1. AlBInSb3 (Imm2), (010) surface, 4.2 Å slab: HSE06 hybrid DFT electron affinity 3.71 eV
2. AgZnVO4 (silver zinc vanadium oxide), slab cut parallel to the (100) plane, thickness ≈ 8 Å: DFT (PBEsol) electron affinity 4.83 eV